Calculated properties

Ag2WTe4 (I-42m) by BEEF-vdW (remark: without LO-TO splitting) → top optical phonon 218 cm-1